Relaxed structures from a DFT study of atomic O adsorbed on Ir(211) precovered with 1.6 (MeCp) per nm²

They can include metastable forms and reference structures, such as a clean host or a free molecule. Learned potentials proposed many of the starting structures, and made any amorphous part.

A slab (C18H21Ir120O), relaxed in rev-vdW-DF2 with the first 60 atoms held:
160
Lattice="13.643 0 0 -2.7286 13.3674 0 0 0 25" pbc="T T F"
Ir 6.822 0 6
Ir -0.273 1.337 6
Ir 6.276 2.674 6
Ir -0.819 4.01 6
Ir 5.73 5.347 6
Ir -1.364 6.684 6
Ir 5.184 8.02 6
Ir -1.91 9.357 6
Ir 4.639 10.694 6
Ir -2.456 12.031 6
Ir 2.183 0.446 6.788
Ir 8.732 1.782 6.788
Ir 1.637 3.119 6.788
Ir 8.186 4.456 6.788
Ir 1.091 5.792 6.788
Ir 7.64 7.129 6.788
Ir 0.546 8.466 6.788
Ir 7.094 9.803 6.788
Ir 0 11.139 6.788
Ir 6.549 12.476 6.788
Ir 11.187 0.891 7.575
Ir 4.093 2.228 7.575
Ir 10.642 3.565 7.575
Ir 3.547 4.901 7.575
Ir 10.096 6.238 7.575
Ir 3.002 7.575 7.575
Ir 9.55 8.912 7.575
Ir 2.456 10.248 7.575
Ir 9.004 11.585 7.575
Ir 1.91 12.922 7.575
Ir 0 0 8.363
Ir 6.549 1.337 8.363
Ir -0.546 2.674 8.363
Ir 6.003 4.01 8.363
Ir -1.091 5.347 8.363
Ir 5.457 6.684 8.363
Ir -1.637 8.02 8.363
Ir 4.912 9.357 8.363
Ir -2.183 10.694 8.363
Ir 4.366 12.031 8.363
Ir 9.004 0.446 9.151
Ir 1.91 1.782 9.151
Ir 8.459 3.119 9.151
Ir 1.364 4.456 9.151
Ir 7.913 5.792 9.151
Ir 0.819 7.129 9.151
Ir 7.367 8.466 9.151
Ir 0.273 9.803 9.151
Ir 6.822 11.139 9.151
Ir -0.273 12.476 9.151
Ir 4.366 0.891 9.938
Ir 10.914 2.228 9.938
Ir 3.82 3.565 9.938
Ir 10.369 4.901 9.938
Ir 3.274 6.238 9.938
Ir 9.823 7.575 9.938
Ir 2.729 8.912 9.938
Ir 9.277 10.248 9.938
Ir 2.183 11.585 9.938
Ir 8.732 12.922 9.938
Ir 13.35 1.335 10.729
Ir 6.251 2.666 10.73
Ir 12.8 3.993 10.723
Ir 5.704 5.335 10.715
Ir 12.249 6.678 10.719
Ir 5.16 8.015 10.713
Ir 11.703 9.359 10.71
Ir 4.607 10.702 10.715
Ir 11.164 12.031 10.726
Ir 4.073 13.363 10.723
Ir 2.163 0.453 11.477
Ir 8.716 1.77 11.479
Ir 1.624 3.104 11.476
Ir 8.173 4.441 11.456
Ir 1.062 5.778 11.46
Ir 7.606 7.117 11.457
Ir 0.513 8.458 11.457
Ir 7.053 9.8 11.459
Ir -0.029 11.144 11.456
Ir 6.52 12.484 11.48
Ir 3.003 7.567 12.239
Ir 11.191 0.897 12.286
Ir 4.095 2.234 12.289
Ir 10.651 3.565 12.33
Ir 3.554 4.9 12.298
Ir 10.097 6.233 12.295
Ir 9.549 8.896 12.272
Ir 2.459 10.236 12.268
Ir 9.014 11.598 12.274
Ir 1.919 12.947 12.288
Ir 0.005 0.005 13.127
Ir 6.557 1.345 13.132
Ir -0.532 2.675 13.131
Ir 6.008 4.011 13.134
Ir -1.09 5.334 13.1
Ir 5.443 6.674 13.118
Ir 11.998 8.038 13.094
Ir 4.895 9.352 13.112
Ir 11.457 10.688 13.137
Ir 4.36 12.036 13.138
Ir 8.427 3.14 13.769
Ir 1.348 4.502 13.767
Ir 7.857 5.791 13.756
Ir 0.737 7.124 13.768
Ir 7.341 8.459 13.776
Ir 0.266 9.787 13.781
Ir 6.792 11.094 13.758
Ir -0.294 12.44 13.767
Ir 8.948 0.426 13.91
Ir 1.858 1.765 13.912
Ir 9.178 10.215 14.486
Ir 2.093 11.524 14.494
Ir 8.652 12.85 14.546
Ir 4.293 0.839 14.563
Ir 10.839 2.211 14.567
Ir 3.737 3.589 14.551
Ir 10.304 4.914 14.593
Ir 3.206 6.245 14.587
Ir 9.755 7.598 14.587
Ir 2.655 8.958 14.603
H -0.187 6.958 15.742
O 3.137 7.632 15.917
C 9.164 0.432 16.091
C 2.063 1.82 16.089
C 3.164 0.844 16.395
C 9.816 1.751 16.391
C 2.677 3.158 16.375
C 7.512 12.795 16.371
H 8.165 0.235 16.495
H 1.063 1.621 16.494
C 11.221 1.544 16.643
C 4.081 2.997 16.646
C 10.983 5.28 16.645
C 9.543 5.424 16.564
C 9.247 6.887 16.566
C 11.492 0.087 16.661
C 4.392 1.551 16.675
H 2.08 4.003 16.722
C 11.572 6.599 16.678
C 10.517 7.579 16.652
H 7.275 11.784 16.707
H 9.241 2.591 16.782
C -0.64 6.887 16.787
H 0.225 13.206 16.767
H 8.302 7.287 16.933
H 11.519 4.402 17.004
H 8.825 4.7 16.95
H 10.665 8.607 16.983
H 10.876 13.204 17.048
H 6.49 1.528 17.127
H 11.875 2.242 17.17
H 4.707 3.731 17.156
H -0.08 6.083 17.285
H -0.431 7.86 17.252
H 2.959 13.312 17.309
C 5.564 1.028 17.448
H 9.894 11.76 17.354
C 9.905 12.857 17.431
H 5.43 1.232 18.527
H 9.837 13.137 18.498

A slab (C18H21Ir120O), relaxed in rev-vdW-DF2 with the first 60 atoms held:
160
Lattice="13.643 0 0 -2.7286 13.3674 0 0 0 25" pbc="T T F"
Ir 6.822 0 6
Ir -0.273 1.337 6
Ir 6.276 2.674 6
Ir -0.819 4.01 6
Ir 5.73 5.347 6
Ir -1.364 6.684 6
Ir 5.184 8.02 6
Ir -1.91 9.357 6
Ir 4.639 10.694 6
Ir -2.456 12.031 6
Ir 2.183 0.446 6.788
Ir 8.732 1.782 6.788
Ir 1.637 3.119 6.788
Ir 8.186 4.456 6.788
Ir 1.091 5.792 6.788
Ir 7.64 7.129 6.788
Ir 0.546 8.466 6.788
Ir 7.094 9.803 6.788
Ir 0 11.139 6.788
Ir 6.549 12.476 6.788
Ir 11.187 0.891 7.575
Ir 4.093 2.228 7.575
Ir 10.642 3.565 7.575
Ir 3.547 4.901 7.575
Ir 10.096 6.238 7.575
Ir 3.002 7.575 7.575
Ir 9.55 8.912 7.575
Ir 2.456 10.248 7.575
Ir 9.004 11.585 7.575
Ir 1.91 12.922 7.575
Ir 0 0 8.363
Ir 6.549 1.337 8.363
Ir -0.546 2.674 8.363
Ir 6.003 4.01 8.363
Ir -1.091 5.347 8.363
Ir 5.457 6.684 8.363
Ir -1.637 8.02 8.363
Ir 4.912 9.357 8.363
Ir -2.183 10.694 8.363
Ir 4.366 12.031 8.363
Ir 9.004 0.446 9.151
Ir 1.91 1.782 9.151
Ir 8.459 3.119 9.151
Ir 1.364 4.456 9.151
Ir 7.913 5.792 9.151
Ir 0.819 7.129 9.151
Ir 7.367 8.466 9.151
Ir 0.273 9.803 9.151
Ir 6.822 11.139 9.151
Ir -0.273 12.476 9.151
Ir 4.366 0.891 9.938
Ir 10.914 2.228 9.938
Ir 3.82 3.565 9.938
Ir 10.369 4.901 9.938
Ir 3.274 6.238 9.938
Ir 9.823 7.575 9.938
Ir 2.729 8.912 9.938
Ir 9.277 10.248 9.938
Ir 2.183 11.585 9.938
Ir 8.732 12.922 9.938
Ir 13.353 1.329 10.723
Ir 6.247 2.67 10.724
Ir 12.802 3.997 10.723
Ir 5.702 5.335 10.713
Ir 12.246 6.685 10.717
Ir 5.161 8.023 10.718
Ir 11.705 9.354 10.719
Ir 4.613 10.697 10.714
Ir 11.161 12.03 10.733
Ir 4.071 13.358 10.723
Ir 8.169 4.447 11.45
Ir 2.162 0.453 11.479
Ir 8.713 1.77 11.456
Ir 1.619 3.103 11.479
Ir 1.062 5.779 11.459
Ir 7.603 7.127 11.463
Ir 0.514 8.461 11.451
Ir 7.054 9.809 11.484
Ir -0.026 11.143 11.454
Ir 6.526 12.465 11.482
Ir 3.005 7.566 12.243
Ir 11.197 0.895 12.321
Ir 4.09 2.234 12.285
Ir 10.651 3.559 12.274
Ir 3.555 4.901 12.297
Ir 10.097 6.206 12.293
Ir 9.551 8.929 12.278
Ir 2.457 10.238 12.27
Ir 9.003 11.595 12.284
Ir 1.919 12.945 12.285
Ir 0.006 -0.001 13.137
Ir 6.553 1.349 13.132
Ir -0.535 2.671 13.107
Ir 6.008 4.018 13.135
Ir -1.088 5.351 13.101
Ir 5.441 6.669 13.106
Ir 4.891 9.361 13.114
Ir -2.179 10.688 13.125
Ir 4.36 12.034 13.134
Ir 12 8.032 13.152
Ir 8.962 0.471 13.764
Ir 8.406 3.124 13.755
Ir 1.352 4.504 13.764
Ir 7.886 5.787 13.774
Ir 0.746 7.126 13.756
Ir 7.334 8.429 13.763
Ir 0.263 9.779 13.781
Ir -0.291 12.443 13.766
Ir 1.861 1.759 13.922
Ir 6.764 11.112 13.905
Ir 4.302 0.839 14.55
Ir 9.719 7.562 14.485
Ir 2.092 11.521 14.494
Ir 10.848 2.256 14.564
Ir 3.736 3.588 14.55
Ir 10.322 4.944 14.647
Ir 3.207 6.241 14.59
Ir 2.655 8.962 14.608
Ir 9.2 10.196 14.554
Ir 8.631 12.916 14.554
O 3.166 7.636 15.909
C 2.102 1.792 16.105
C 6.963 11.122 16.087
H -0.757 4.914 16.184
C 11.911 4.436 16.279
C 3.219 0.829 16.399
C 11.722 2.97 16.372
C 2.706 3.137 16.387
C 8.098 10.185 16.394
C 7.534 12.478 16.362
H 1.112 1.569 16.524
H 5.969 10.882 16.485
C 10.302 2.76 16.59
C 4.116 2.99 16.637
C 9.686 4.118 16.64
C 8.943 12.369 16.644
C 4.446 1.548 16.656
H 12.522 2.313 16.72
H 2.107 3.975 16.747
C 10.725 5.117 16.737
C 9.304 10.934 16.667
H 6.896 13.298 16.687
H 7.916 9.178 16.774
H 0.295 13.19 16.775
H 8.651 4.293 16.933
H 6.574 1.468 16.965
H 11.442 7.123 17.023
H -2.213 10.927 17.007
H 4.741 3.731 17.14
H 9.871 1.93 17.152
H 9.537 13.113 17.181
H 9.684 6.916 17.303
H 10.64 9.368 17.315
H 3.004 13.302 17.285
C 5.654 1.026 17.378
C 10.673 6.446 17.424
C 10.519 10.454 17.404
H 5.6 1.288 18.45
H 10.858 6.318 18.506
H 10.441 10.714 18.476

A slab (C18H21Ir120O), relaxed in rev-vdW-DF2 with the first 60 atoms held:
160
Lattice="13.643 0 0 -2.7286 13.3674 0 0 0 25" pbc="T T F"
Ir 6.822 0 6
Ir -0.273 1.337 6
Ir 6.276 2.674 6
Ir -0.819 4.01 6
Ir 5.73 5.347 6
Ir -1.364 6.684 6
Ir 5.184 8.02 6
Ir -1.91 9.357 6
Ir 4.639 10.694 6
Ir -2.456 12.031 6
Ir 2.183 0.446 6.788
Ir 8.732 1.782 6.788
Ir 1.637 3.119 6.788
Ir 8.186 4.456 6.788
Ir 1.091 5.792 6.788
Ir 7.64 7.129 6.788
Ir 0.546 8.466 6.788
Ir 7.094 9.803 6.788
Ir 0 11.139 6.788
Ir 6.549 12.476 6.788
Ir 11.187 0.891 7.575
Ir 4.093 2.228 7.575
Ir 10.642 3.565 7.575
Ir 3.547 4.901 7.575
Ir 10.096 6.238 7.575
Ir 3.002 7.575 7.575
Ir 9.55 8.912 7.575
Ir 2.456 10.248 7.575
Ir 9.004 11.585 7.575
Ir 1.91 12.922 7.575
Ir 0 0 8.363
Ir 6.549 1.337 8.363
Ir -0.546 2.674 8.363
Ir 6.003 4.01 8.363
Ir -1.091 5.347 8.363
Ir 5.457 6.684 8.363
Ir -1.637 8.02 8.363
Ir 4.912 9.357 8.363
Ir -2.183 10.694 8.363
Ir 4.366 12.031 8.363
Ir 9.004 0.446 9.151
Ir 1.91 1.782 9.151
Ir 8.459 3.119 9.151
Ir 1.364 4.456 9.151
Ir 7.913 5.792 9.151
Ir 0.819 7.129 9.151
Ir 7.367 8.466 9.151
Ir 0.273 9.803 9.151
Ir 6.822 11.139 9.151
Ir -0.273 12.476 9.151
Ir 4.366 0.891 9.938
Ir 10.914 2.228 9.938
Ir 3.82 3.565 9.938
Ir 10.369 4.901 9.938
Ir 3.274 6.238 9.938
Ir 9.823 7.575 9.938
Ir 2.729 8.912 9.938
Ir 9.277 10.248 9.938
Ir 2.183 11.585 9.938
Ir 8.732 12.922 9.938
Ir 13.35 1.34 10.72
Ir 6.247 2.675 10.727
Ir 12.803 3.999 10.725
Ir 5.71 5.337 10.716
Ir 12.249 6.68 10.724
Ir 5.164 8.012 10.72
Ir 11.706 9.346 10.717
Ir 4.608 10.697 10.71
Ir 11.161 12.03 10.73
Ir 4.067 13.36 10.715
Ir 0.523 8.459 11.448
Ir 2.156 0.453 11.487
Ir 8.707 1.782 11.45
Ir 1.617 3.103 11.483
Ir 8.167 4.461 11.476
Ir 1.07 5.779 11.452
Ir 7.612 7.114 11.487
Ir 7.063 9.789 11.459
Ir -0.033 11.142 11.462
Ir 6.524 12.468 11.451
Ir 3.005 7.567 12.244
Ir 11.195 0.875 12.28
Ir 4.093 2.238 12.285
Ir 10.656 3.58 12.277
Ir 3.556 4.903 12.298
Ir 10.092 6.244 12.281
Ir 9.555 8.915 12.32
Ir 2.454 10.236 12.266
Ir 9.013 11.582 12.299
Ir 1.913 12.946 12.277
Ir -0.001 0.01 13.107
Ir 6.555 1.334 13.121
Ir -0.541 2.676 13.146
Ir 6.013 4.014 13.124
Ir -1.087 5.35 13.134
Ir 5.451 6.672 13.115
Ir -1.63 8.028 13.143
Ir 4.891 9.361 13.114
Ir -2.18 10.673 13.1
Ir 4.357 12.039 13.139
Ir 6.756 11.136 13.747
Ir 8.975 0.443 13.772
Ir 8.434 3.078 13.758
Ir 1.344 4.504 13.766
Ir 0.747 7.123 13.756
Ir 7.329 8.486 13.763
Ir 0.273 9.778 13.783
Ir -0.292 12.445 13.781
Ir 1.871 1.755 13.937
Ir 7.859 5.769 13.919
Ir 4.325 0.845 14.544
Ir 10.816 2.196 14.493
Ir 3.744 3.599 14.542
Ir 10.295 4.835 14.542
Ir 2.098 11.524 14.49
Ir 3.207 6.243 14.591
Ir 9.742 7.562 14.553
Ir 2.665 8.963 14.606
Ir 9.178 10.245 14.6
Ir 8.657 12.937 14.587
O 3.176 7.641 15.91
H -1.382 12.228 15.867
C 2.17 1.805 16.13
C 8.097 5.784 16.105
C 3.326 0.884 16.422
C 2.732 3.17 16.389
C 9.19 4.793 16.386
C 8.735 7.112 16.389
H 7.098 5.59 16.515
C 8.263 10.752 16.533
C 8.069 12.232 16.54
H 1.186 1.569 16.556
C 4.529 1.651 16.639
C 4.151 3.077 16.624
C 10.437 5.475 16.648
C 10.146 6.924 16.625
H 8.972 3.783 16.737
H 2.106 3.994 16.734
C 9.676 10.501 16.703
C 10.359 11.764 16.711
C 9.385 12.83 16.654
H 8.149 7.946 16.777
H 7.468 10.071 16.838
H 0.462 13.255 16.842
H 6.671 1.636 16.863
C -1.833 11.934 16.857
H 7.148 12.691 16.898
H 12.327 0.472 17.009
H -1.084 5.357 16.999
H 4.753 3.841 17.121
H 10.808 7.63 17.131
H 10.13 9.594 17.096
H 5.888 0.084 17.238
H -1.331 11.005 17.16
C 5.78 1.175 17.318
H 11.685 3.831 17.272
C 11.623 4.923 17.384
H -1.596 12.746 17.561
H 5.761 1.453 18.388
H 11.552 5.165 18.46

A slab (C18H21Ir120O), relaxed in rev-vdW-DF2 with the first 60 atoms held:
160
Lattice="13.643 0 0 -2.7286 13.3674 0 0 0 25" pbc="T T F"
Ir 6.822 0 6
Ir -0.273 1.337 6
Ir 6.276 2.674 6
Ir -0.819 4.01 6
Ir 5.73 5.347 6
Ir -1.364 6.684 6
Ir 5.184 8.02 6
Ir -1.91 9.357 6
Ir 4.639 10.694 6
Ir -2.456 12.031 6
Ir 2.183 0.446 6.788
Ir 8.732 1.782 6.788
Ir 1.637 3.119 6.788
Ir 8.186 4.456 6.788
Ir 1.091 5.792 6.788
Ir 7.64 7.129 6.788
Ir 0.546 8.466 6.788
Ir 7.094 9.803 6.788
Ir 0 11.139 6.788
Ir 6.549 12.476 6.788
Ir 11.187 0.891 7.575
Ir 4.093 2.228 7.575
Ir 10.642 3.565 7.575
Ir 3.547 4.901 7.575
Ir 10.096 6.238 7.575
Ir 3.002 7.575 7.575
Ir 9.55 8.912 7.575
Ir 2.456 10.248 7.575
Ir 9.004 11.585 7.575
Ir 1.91 12.922 7.575
Ir 0 0 8.363
Ir 6.549 1.337 8.363
Ir -0.546 2.674 8.363
Ir 6.003 4.01 8.363
Ir -1.091 5.347 8.363
Ir 5.457 6.684 8.363
Ir -1.637 8.02 8.363
Ir 4.912 9.357 8.363
Ir -2.183 10.694 8.363
Ir 4.366 12.031 8.363
Ir 9.004 0.446 9.151
Ir 1.91 1.782 9.151
Ir 8.459 3.119 9.151
Ir 1.364 4.456 9.151
Ir 7.913 5.792 9.151
Ir 0.819 7.129 9.151
Ir 7.367 8.466 9.151
Ir 0.273 9.803 9.151
Ir 6.822 11.139 9.151
Ir -0.273 12.476 9.151
Ir 4.366 0.891 9.938
Ir 10.914 2.228 9.938
Ir 3.82 3.565 9.938
Ir 10.369 4.901 9.938
Ir 3.274 6.238 9.938
Ir 9.823 7.575 9.938
Ir 2.729 8.912 9.938
Ir 9.277 10.248 9.938
Ir 2.183 11.585 9.938
Ir 8.732 12.922 9.938
Ir 13.35 1.34 10.72
Ir 6.247 2.675 10.727
Ir 12.803 3.999 10.725
Ir 5.709 5.337 10.716
Ir 12.249 6.68 10.725
Ir 5.164 8.012 10.72
Ir 11.705 9.346 10.717
Ir 4.608 10.697 10.71
Ir 11.16 12.029 10.73
Ir 4.066 13.36 10.715
Ir 8.706 1.782 11.45
Ir 0.522 8.459 11.448
Ir 2.156 0.453 11.487
Ir 1.617 3.103 11.483
Ir 8.166 4.461 11.476
Ir 1.07 5.779 11.453
Ir 7.611 7.114 11.487
Ir 7.063 9.789 11.459
Ir -0.034 11.142 11.462
Ir 6.523 12.468 11.451
Ir 3.005 7.567 12.244
Ir 11.194 0.875 12.28
Ir 4.092 2.237 12.285
Ir 10.655 3.58 12.277
Ir 3.556 4.902 12.299
Ir 10.092 6.244 12.281
Ir 9.554 8.915 12.321
Ir 2.454 10.236 12.266
Ir 9.013 11.582 12.299
Ir 1.913 12.945 12.277
Ir -0.001 0.009 13.107
Ir 6.554 1.334 13.121
Ir -0.542 2.676 13.146
Ir 6.012 4.013 13.124
Ir -1.087 5.349 13.135
Ir 5.45 6.672 13.114
Ir -1.631 8.028 13.143
Ir 4.89 9.361 13.114
Ir 11.462 10.673 13.101
Ir 4.356 12.039 13.139
Ir 6.755 11.135 13.746
Ir 8.974 0.443 13.771
Ir 8.433 3.077 13.758
Ir 1.343 4.503 13.766
Ir 0.747 7.123 13.756
Ir 7.328 8.486 13.762
Ir 0.272 9.777 13.782
Ir -0.292 12.444 13.78
Ir 1.87 1.754 13.934
Ir 7.857 5.769 13.917
Ir 4.323 0.844 14.545
Ir 10.815 2.195 14.493
Ir 3.741 3.597 14.543
Ir 10.293 4.835 14.543
Ir 2.098 11.524 14.49
Ir 3.207 6.242 14.592
Ir 9.74 7.561 14.554
Ir 2.664 8.962 14.606
Ir 9.175 10.244 14.602
Ir 8.655 12.937 14.586
O 3.176 7.64 15.909
H -1.395 12.229 15.877
C 2.161 1.799 16.127
C 8.09 5.783 16.102
C 3.316 0.877 16.42
C 2.723 3.164 16.388
C 9.181 4.791 16.384
C 8.729 7.111 16.388
H 7.09 5.591 16.511
C 8.243 10.755 16.531
C 8.06 12.236 16.537
H 1.177 1.562 16.552
C 4.519 1.643 16.642
C 4.142 3.07 16.627
C 10.139 6.921 16.627
H 8.961 3.78 16.732
H 2.097 3.988 16.731
C 10.428 5.471 16.65
C 9.653 10.492 16.708
C 10.346 11.749 16.71
C 9.381 12.823 16.651
H 8.143 7.945 16.774
H 7.441 10.078 16.827
H 0.451 13.247 16.836
H 6.66 1.627 16.878
C -1.844 11.908 16.858
H 7.142 12.701 16.895
H 12.331 0.463 17.007
H 12.549 5.349 17.01
H 4.743 3.832 17.126
H 10.802 7.626 17.134
H 10.097 9.582 17.106
H -1.345 10.969 17.135
H 5.875 0.074 17.241
C 5.766 1.164 17.325
H 11.671 3.825 17.277
C 11.611 4.916 17.39
H -1.603 12.699 17.584
H 5.74 1.438 18.396
H 11.535 5.157 18.466
